amorphous phase of In-Ga-Zn-O with 5:1:3 cation stoichiometry, H atom (neighbours Zn at 1.73 Å (which has 5 O), Zn at 2.03 Å (4 O); nearest O at 2.48 and 2.75 Å; H at 1.59 Å) at two interstitial H from a split H2 (charge 0; as one H on metal and a hydroxyl; the metals nearest to either H are Zn at 1.7 Å, Zn at 2.0 Å, In at 2.5 Å, In at 2.6 Å and In at 2.6 Å)
functional: r2SCAN
remark: such values missed their lab check, which had only other elements; a learned potential made the glass
C_Q(²H): 0.036 MHz
η (EFG): 0.40

gallium zinc oxide (amorphous, 5 Ga per 1 Zn), H atom (neighbours Ga at 1.60 Å (which has 4 O); nearest O at 2.42 and 2.57 Å; H at 1.53 Å) at two interstitial H from a split H2 (charge 0; as one H on metal and a hydroxyl; the metals nearest to either H are Ga at 1.6 Å, Ga at 2.4 Å, Ga at 2.5 Å, Zn at 2.8 Å and Ga at 3.0 Å)
functional: r2SCAN
remark: such values missed their lab check, which had only other elements; a learned potential made the glass
C_Q(²H): 0.066 MHz
η (EFG): 0.14

amorphous In-Ga-Zn oxide (In:Ga:Zn = 4:1:1), H atom (of a hydroxyl; nearest O at 0.999 and 1.79 Å; its O has In at 2.25 Å (which has 6 O), In at 2.36 Å (6 O), In at 2.37 Å (4 O)) at interstitial H (charge -1; as a hydroxyl; nearest metals In at 2.6 Å, In at 2.6 Å, In at 2.7 Å, Ga at 3.1 Å and In at 3.1 Å)
functional: r2SCAN
remark: such values missed their lab check, which had only other elements; a learned potential made the glass; metals trap two of the electrons, and in HSE06 such forms are almost never as stable as charge +1; includes a lasting rearrangement of the glass
C_Q(²H): 0.199 MHz
η (EFG): 0.06

indium gallium oxide (amorphous, 2 In per 1 Ga), H atom (neighbours Ga at 1.55 Å (which has 3 O); nearest O at 2.70 and 2.78 Å) at an O vacancy holding one H (charge +1; as H on metal; the missing O was bonded to 2 In and 2 Ga; nearest metals Ga at 1.8 Å, Ga at 2.6 Å, In at 2.7 Å, Ga at 3.5 Å and Ga at 3.5 Å)
functional: HSE06 on r²SCAN geometries
remark: such values missed their lab check, which had only other elements; a learned potential made the glass; includes a lasting rearrangement of the glass
C_Q(²H): 0.080 MHz
η (EFG): 0.05

indium zinc oxide (amorphous, 1 In per 2 Zn), H atom (neighbours Zn at 1.65 Å (which has 3 O), In at 2.00 Å (5 O), In at 2.17 Å (4 O); nearest O at 2.61 and 2.86 Å) at an O vacancy holding two H (charge +2; as one H on metal and a hydroxyl; the missing O was bonded to 2 In and 1 Zn; nearest metals Zn at 1.9 Å, In at 2.0 Å, In at 2.0 Å, In at 3.2 Å and Zn at 3.9 Å)
functional: LAK on r²SCAN geometries
remark: such values missed their lab check, which had only other elements; a learned potential made the glass
C_Q(²H): 0.051 MHz
η (EFG): 0.85

amorphous phase of In-Ga-Zn-O with 1:4:1 cation stoichiometry, H atom (of a hydroxyl; nearest O at 0.981 and 1.80 Å; its O has Ga at 2.00 Å (which has 5 O), Zn at 2.00 Å (4 O), Zn at 2.12 Å (4 O)) at interstitial H (charge -1; as a hydroxyl; nearest metals Zn at 2.4 Å, Ga at 2.5 Å, Zn at 2.6 Å, Ga at 2.6 Å and In at 3.1 Å)
functional: r2SCAN
remark: such values missed their lab check, which had only other elements; a learned potential made the glass; metals trap two of the electrons, and in HSE06 such forms are almost never as stable as charge +1; includes a lasting rearrangement of the glass
C_Q(²H): 0.237 MHz
η (EFG): 0.01

gallium zinc oxide (amorphous, 1 Ga per 1 Zn), H atom (neighbours Zn at 1.66 Å (which has 4 O), Zn at 1.69 Å (4 O); nearest O at 2.58 and 2.69 Å) at interstitial H (charge -1; as H on metal; nearest metals Zn at 1.7 Å, Zn at 1.7 Å, Ga at 3.1 Å, Ga at 3.2 Å and Ga at 3.4 Å)
functional: r2SCAN
remark: such values missed their lab check, which had only other elements; a learned potential made the glass; usually not the lowest form at this charge
C_Q(²H): 0.081 MHz
η (EFG): 0.15

amorphous phase of In-Ga-Zn-O with 3:1:2 cation stoichiometry, H atom (neighbours Zn at 1.62 Å (which has 3 O), In at 2.07 Å (6 O); nearest O at 2.42 and 2.54 Å) at an O vacancy holding two H (charge 0; as two H on metals; the missing O was bonded to 1 In and 2 Zn; nearest metals Zn at 2.0 Å, In at 2.0 Å, Zn at 2.3 Å, In at 3.2 Å and Ga at 3.5 Å)
functional: LAK on r²SCAN geometries
remark: such values missed their lab check, which had only other elements; a learned potential made the glass
C_Q(²H): 0.055 MHz
η (EFG): 0.46

gallium zinc oxide (amorphous, 1 Ga per 5 Zn), H atom (neighbours Zn at 1.69 Å (which has 3 O), Zn at 1.88 Å (4 O); nearest O at 2.58 and 2.71 Å) at an O vacancy with one H 2.8 Å away (charge -1; as H on metal; the missing O was bonded to 1 Ga and 2 Zn; the metals nearest to the vacant site are Zn at 1.5 Å, Ga at 1.6 Å, Zn at 1.9 Å, Zn at 3.2 Å and Zn at 3.5 Å)
functional: HSE06 on r²SCAN geometries
remark: such values missed their lab check, which had only other elements; a learned potential made the glass; metals trap two of the electrons, and in HSE06 such forms are almost never as stable as charge +1
C_Q(²H): 0.041 MHz
η (EFG): 0.76

amorphous phase of In-Ga-Zn-O with 3:1:1 cation stoichiometry, H atom (of a hydroxyl; nearest O at 0.974 and 1.88 Å; its O has In at 2.23 Å (which has 6 O), In at 2.24 Å (6 O), Zn at 2.34 Å (6 O)) at interstitial H (charge +1; as a hydroxyl; nearest metals In at 2.4 Å, Zn at 2.5 Å, Zn at 2.6 Å, In at 2.6 Å and In at 2.6 Å)
functional: LAK on r²SCAN geometries
remark: such values missed their lab check, which had only other elements; a learned potential made the glass
C_Q(²H): 0.267 MHz
η (EFG): 0.03

low-density amorphous InGaZnO$_{4}$ (4.75 g/cm³), H atom (of a hydroxyl; nearest O at 0.966 and 3.04 Å; its O has Zn at 1.98 Å (which has 4 O), Zn at 2.10 Å (3 O), In at 2.54 Å (6 O)) at interstitial H (charge -1; as a hydroxyl; nearest metals Zn at 2.6 Å, Zn at 2.7 Å, In at 3.0 Å, Ga at 3.5 Å and In at 3.8 Å)
functional: r2SCAN
remark: such values missed their lab check, which had only other elements; a learned potential made the glass; the structure isn't a minimum in HSE06; metals trap two of the electrons, and in HSE06 such forms are almost never as stable as charge +1; includes a lasting rearrangement of the glass
C_Q(²H): 0.304 MHz
η (EFG): 0.02

amorphous In-Ga-Zn oxide (In:Ga:Zn = 2:1:3), H atom (of a hydroxyl; nearest O at 0.988 and 2.54 Å; its O has Zn at 2.05 Å (which has 4 O), In at 2.16 Å (5 O), In at 2.51 Å (6 O); H at 1.59 Å) at two interstitial H from a split H2 (charge 0; as one H on metal and a hydroxyl; the metals nearest to either H are Zn at 1.7 Å, Zn at 1.8 Å, Zn at 2.2 Å, In at 2.6 Å and In at 2.8 Å)
functional: HSE06 on r²SCAN geometries
remark: such values missed their lab check, which had only other elements; a learned potential made the glass
C_Q(²H): 0.234 MHz
η (EFG): 0.07

amorphous phase of In-Ga-Zn-O with 10:1:1 cation stoichiometry, H atom (neighbours Zn at 1.54 Å (which has 3 O), Ga at 1.83 Å (4 O); nearest O at 2.22 and 2.55 Å) at an O vacancy with one H 3.3 Å away (charge -1; as H on metal; the missing O was bonded to 2 Ga and 1 Zn; the metals nearest to the vacant site are Ga at 1.6 Å, In at 2.0 Å, Ga at 2.2 Å, Zn at 3.3 Å and In at 3.7 Å)
functional: HSE06 on r²SCAN geometries
remark: such values missed their lab check, which had only other elements; a learned potential made the glass; it may ionize in a larger cell; metals trap two of the electrons, and in HSE06 such forms are almost never as stable as charge +1; includes a lasting rearrangement of the glass
C_Q(²H): 0.085 MHz
η (EFG): 0.29

gallium zinc oxide (amorphous, 2 Ga per 1 Zn), H atom (of a hydroxyl; nearest O at 0.993 and 1.68 Å; its O has Ga at 1.84 Å (which has 4 O), Ga at 1.92 Å (5 O)) at interstitial H (charge +1; as a hydroxyl; nearest metals Ga at 2.3 Å, Ga at 2.4 Å, Ga at 2.6 Å, Ga at 3.3 Å and Ga at 3.3 Å)
functional: r2SCAN
remark: such values missed their lab check, which had only other elements; a learned potential made the glass
C_Q(²H): 0.209 MHz
η (EFG): 0.14

amorphous Ga2O3, H atom (neighbours Ga at 1.51 Å (which has 3 O); nearest O at 2.25 and 2.46 Å) at interstitial H (charge -1; as H on metal; nearest metals Ga at 1.5 Å, Ga at 2.4 Å, Ga at 3.1 Å, Ga at 3.2 Å and Ga at 3.3 Å)
functional: HSE06 on r²SCAN geometries
remark: such values missed their lab check, which had only other elements; a learned potential made the glass; usually not the lowest form at this charge
C_Q(²H): 0.099 MHz
η (EFG): 0.02

indium zinc oxide (amorphous, 5 In per 1 Zn), H atom (neighbours In at 1.95 Å (which has 5 O), In at 1.98 Å (5 O), In at 2.18 Å (5 O); nearest O at 2.74 and 2.74 Å) at an O vacancy holding one H (charge +1; as H on metal; the missing O was bonded to 3 In; nearest metals In at 1.9 Å, In at 2.0 Å, In at 2.1 Å, In at 3.6 Å and In at 3.7 Å)
functional: r2SCAN
remark: such values missed their lab check, which had only other elements; a learned potential made the glass
C_Q(²H): 0.041 MHz
η (EFG): 0.87

amorphous In-Ga oxide (In:Ga = 3:1), H atom (neighbours Ga at 1.55 Å (which has 3 O), In at 2.28 Å (5 O); nearest O at 2.30 and 2.33 Å) at interstitial H (charge -1; as H on metal; nearest metals Ga at 1.6 Å, In at 2.3 Å, In at 3.0 Å, Ga at 3.4 Å and In at 3.5 Å)
functional: HSE06 on r²SCAN geometries
remark: such values missed their lab check, which had only other elements; a learned potential made the glass; usually not the lowest form at this charge; includes a lasting rearrangement of the glass
C_Q(²H): 0.070 MHz
η (EFG): 0.28

amorphous phase of In-Ga-Zn-O with 3:2:1 cation stoichiometry, H atom (of a hydroxyl; nearest O at 0.980 and 1.83 Å; its O has Zn at 2.00 Å (which has 4 O), In at 2.26 Å (5 O), In at 2.34 Å (6 O)) at interstitial H (charge -1; as a hydroxyl; nearest metals In at 2.4 Å, Zn at 2.4 Å, In at 2.5 Å, Ga at 2.6 Å and In at 3.1 Å)
functional: r2SCAN
remark: such values missed their lab check, which had only other elements; a learned potential made the glass; metals trap two of the electrons, and in HSE06 such forms are almost never as stable as charge +1
C_Q(²H): 0.248 MHz
η (EFG): 0.04

amorphous phase of In-Ga-Zn-O with 1:1:4 cation stoichiometry, H atom (neighbours Zn at 1.67 Å (which has 3 O), In at 1.97 Å (6 O); nearest O at 2.64 and 2.68 Å) at interstitial H (charge -1; as H on metal; nearest metals Zn at 1.7 Å, In at 2.0 Å, Zn at 2.8 Å, In at 3.3 Å and Zn at 3.4 Å)
functional: r2SCAN
remark: such values missed their lab check, which had only other elements; a learned potential made the glass; usually not the lowest form at this charge
C_Q(²H): 0.065 MHz
η (EFG): 0.14

indium gallium oxide (amorphous, 1 In per 2 Ga), H atom (of a hydroxyl; nearest O at 1.003 and 1.65 Å; its O has Ga at 1.91 Å (which has 5 O), Ga at 2.07 Å (5 O), In at 2.31 Å (6 O)) at interstitial H (charge +1; as a hydroxyl; nearest metals Ga at 2.3 Å, Ga at 2.5 Å, Ga at 2.6 Å, In at 2.8 Å and In at 2.9 Å)
functional: LAK on r²SCAN geometries
remark: such values missed their lab check, which had only other elements; a learned potential made the glass
C_Q(²H): 0.178 MHz
η (EFG): 0.02

indium zinc oxide (amorphous, 1 In per 1 Zn), H atom (neighbours Zn at 1.65 Å (which has 3 O), In at 1.97 Å (5 O); nearest O at 2.69 and 2.82 Å) at an O vacancy holding one H (charge +1; as H on metal; the missing O was bonded to 3 In and 1 Zn; nearest metals Zn at 1.8 Å, In at 2.2 Å, In at 2.3 Å, In at 2.8 Å and In at 2.9 Å)
functional: r2SCAN
remark: such values missed their lab check, which had only other elements; a learned potential made the glass
C_Q(²H): 0.044 MHz
η (EFG): 0.83

amorphous phase of In-Ga-Zn-O with 4:2:3 cation stoichiometry, H atom (neighbours Zn at 1.61 Å (which has 4 O), In at 2.05 Å (5 O); nearest O at 2.49 and 2.54 Å) at an O vacancy with one H 3.5 Å away (charge -1; as H on metal; the missing O was bonded to 3 In and 1 Zn; the metals nearest to the vacant site are In at 1.9 Å, In at 2.2 Å, In at 2.2 Å, In at 2.4 Å and Zn at 2.9 Å)
functional: HSE06 on r²SCAN geometries
remark: such values missed their lab check, which had only other elements; a learned potential made the glass; it may ionize in a larger cell; metals trap two of the electrons, and in HSE06 such forms are almost never as stable as charge +1
C_Q(²H): 0.066 MHz
η (EFG): 0.12

gallium zinc oxide (amorphous, 1 Ga per 2 Zn), H atom (neighbours Zn at 1.66 Å (which has 3 O), Zn at 1.70 Å (3 O); nearest O at 2.61 and 2.67 Å) at an O vacancy holding one H (charge -1; as H on metal; the missing O was bonded to 4 Zn; nearest metals Zn at 1.7 Å, Zn at 2.0 Å, Zn at 2.3 Å, Zn at 2.7 Å and Zn at 3.3 Å)
functional: r2SCAN
remark: such values missed their lab check, which had only other elements; a learned potential made the glass; it may ionize in a larger cell; metals trap two of the electrons, and in HSE06 such forms are almost never as stable as charge +1; includes a lasting rearrangement of the glass
C_Q(²H): 0.067 MHz
η (EFG): 0.29

indium zinc oxide (amorphous, 2 In per 1 Zn), H atom (of a hydroxyl; nearest O at 0.972 and 2.06 Å; its O has In at 2.17 Å (which has 6 O), In at 2.20 Å (6 O)) at interstitial H (charge -1; as a hydroxyl; nearest metals In at 2.4 Å, In at 2.6 Å, Zn at 2.7 Å, Zn at 2.7 Å and In at 2.8 Å)
functional: LAK on r²SCAN geometries
remark: such values missed their lab check, which had only other elements; a learned potential made the glass; it may ionize in a larger cell; metals trap two of the electrons, and in HSE06 such forms are almost never as stable as charge +1
C_Q(²H): 0.279 MHz
η (EFG): 0.04

amorphous phase of In-Ga-Zn-O with 1:3:2 cation stoichiometry, H atom (of a hydroxyl; nearest O at 0.969 and 2.82 Å; its O has Ga at 1.86 Å (which has 4 O), Zn at 2.07 Å (5 O)) at interstitial H (charge -1; as a hydroxyl; nearest metals Ga at 2.3 Å, Zn at 2.5 Å, Zn at 3.0 Å, In at 3.2 Å and Zn at 3.4 Å)
functional: LAK on r²SCAN geometries
remark: such values missed their lab check, which had only other elements; a learned potential made the glass; metals trap two of the electrons, and in HSE06 such forms are almost never as stable as charge +1
C_Q(²H): 0.293 MHz
η (EFG): 0.09

amorphous phase of In-Ga-Zn-O with 2:3:1 cation stoichiometry, H atom (neighbours In at 1.72 Å (which has 5 O); nearest O at 2.59 and 2.60 Å) at interstitial H (charge -1; as H on metal; nearest metals In at 1.7 Å, In at 3.0 Å, Ga at 3.1 Å, Ga at 3.3 Å and Ga at 3.6 Å)
functional: r2SCAN
remark: such values missed their lab check, which had only other elements; a learned potential made the glass; usually not the lowest form at this charge
C_Q(²H): 0.060 MHz
η (EFG): 0.08

amorphous phase of In-Ga-Zn-O with 2:1:2 cation stoichiometry, H atom (neighbours Zn at 1.63 Å (which has 3 O), In at 1.88 Å (5 O); nearest O at 2.56 and 2.63 Å) at an O vacancy holding one H (charge +1; as H on metal; the missing O was bonded to 3 In and 1 Zn; nearest metals In at 1.8 Å, Zn at 2.0 Å, In at 2.2 Å, Ga at 3.5 Å and Zn at 3.7 Å)
functional: LAK on r²SCAN geometries
remark: such values missed their lab check, which had only other elements; a learned potential made the glass; includes a lasting rearrangement of the glass
C_Q(²H): 0.084 MHz
η (EFG): 0.23

amorphous phase of In-Ga-Zn-O with 5:1:6 cation stoichiometry, H atom (of a hydroxyl; nearest O at 1.016 and 1.51 Å; its O has Zn at 2.07 Å (which has 4 O), In at 2.22 Å (6 O), In at 2.35 Å (6 O)) at interstitial H (charge -1; as a hydroxyl; nearest metals Zn at 2.2 Å, Zn at 2.4 Å, In at 2.5 Å, Zn at 2.7 Å and In at 2.7 Å)
functional: r2SCAN
remark: such values missed their lab check, which had only other elements; a learned potential made the glass; it may ionize in a larger cell; metals trap two of the electrons, and in HSE06 such forms are almost never as stable as charge +1
C_Q(²H): 0.155 MHz
η (EFG): 0.08

In$_{2}$O$_{3}$ in the amorphous phase, H atom (neighbours In at 1.92 Å (which has 6 O), In at 1.93 Å (5 O); nearest O at 2.41 and 2.60 Å) at an O vacancy with one H 3.8 Å away (charge -1; as H on metal; the missing O was bonded to 3 In; the metals nearest to the vacant site are In at 1.8 Å, In at 1.9 Å, In at 2.2 Å, In at 3.5 Å and In at 3.5 Å)
functional: HSE06 on r²SCAN geometries
remark: such values missed their lab check, which had only other elements; a learned potential made the glass; it may ionize in a larger cell; metals trap two of the electrons, and in HSE06 such forms are almost never as stable as charge +1
C_Q(²H): 0.044 MHz
η (EFG): 0.45

indium gallium oxide (amorphous, 1 In per 1 Ga), H atom (of a hydroxyl; nearest O at 0.974 and 2.43 Å; its O has Ga at 1.92 Å (which has 4 O), In at 2.17 Å (5 O)) at interstitial H (charge -1; as a hydroxyl; nearest metals Ga at 2.4 Å, In at 2.7 Å, In at 2.8 Å, Ga at 3.0 Å and Ga at 3.1 Å)
functional: r2SCAN
remark: such values missed their lab check, which had only other elements; a learned potential made the glass; it may ionize in a larger cell; metals trap two of the electrons, and in HSE06 such forms are almost never as stable as charge +1
C_Q(²H): 0.277 MHz
η (EFG): 0.07

indium zinc oxide (amorphous, 1 In per 5 Zn), H atom (of a hydroxyl; nearest O at 0.967 and 2.48 Å; its O has Zn at 1.99 Å (which has 5 O), Zn at 2.03 Å (4 O), Zn at 2.15 Å (5 O)) at interstitial H (charge +1; as a hydroxyl; nearest metals Zn at 2.2 Å, Zn at 2.3 Å, Zn at 2.5 Å, Zn at 2.8 Å and Zn at 2.9 Å)
functional: HSE06 on r²SCAN geometries
remark: such values missed their lab check, which had only other elements; a learned potential made the glass
C_Q(²H): 0.310 MHz
η (EFG): 0.02